DFT results

* Tl3La2DySe6 in C2/m, No. 12: r2SCAN+rVV10 nearest neighbours (Dy–Se) 2.88 Å, nearest neighbours (La–Se) 3.00 Å, nearest neighbours (Tl–Se) 3.29 Å
* BaMg2Bi2 in Fddd, No. 70: r2SCAN+rVV10 nearest neighbours (Mg–Bi) 2.86 Å, nearest neighbours (Ba–Bi) 3.49 Å
* Ni2SbTe in P-6m2, No. 187: r2SCAN nearest neighbours (Ni–Ni) 2.56 Å, nearest neighbours (Ni–Sb) 2.62 Å, nearest neighbours (Ni–Te) 2.64 Å
* CaEu2Po3 in P-3m1: r2SCAN+rVV10 nearest neighbours (Ca–Po) 3.26 Å, nearest neighbours (Eu–Po) 3.33 Å
* Zr3Ni3Bi4 in I-43d, No. 220: r2SCAN nearest neighbours (Ni–Bi) 2.60 Å, nearest neighbours (Zr–Ni) 2.85 Å
* Cd(NO3)(OH)·H2O in Pbca: r2SCAN+rVV10 nearest neighbours (H–O) 0.97 Å, nearest neighbours (N–O) 1.23 Å, nearest neighbours (Cd–O) 2.16 Å
* Rb2Li2ThO4 in C2/m, No. 12: r2SCAN nearest neighbours (Li–O) 1.93 Å, nearest neighbours (Th–O) 2.30 Å, nearest neighbours (Rb–O) 2.94 Å
* Fr2Tl3Br5 in C2/m, No. 12: r2SCAN+rVV10 nearest neighbours (Tl–Br) 3.20 Å, nearest neighbours (Fr–Br) 3.68 Å
* Cu6Zn8Ga in R-3, No. 148: r2SCAN nearest neighbours (Cu–Ga) 2.44 Å, nearest neighbours (Cu–Zn) 2.44 Å
* C21H16O in P-1, No. 2: r2SCAN+rVV10 nearest neighbours (C–H) 1.08 Å, nearest neighbours (C–C) 1.37 Å, nearest neighbours (C–O) 1.37 Å
* BiMnO4 in Cmmm, No. 65: r2SCAN+U nearest neighbours (Mn–O) 1.91 Å, nearest neighbours (Bi–O) 2.11 Å
* Ta6MnIn in Pm-3, No. 200: r2SCAN nearest neighbours (Ta–Ta) 2.55 Å, nearest neighbours (Ta–Mn) 2.91 Å, nearest neighbours (Ta–In) 2.93 Å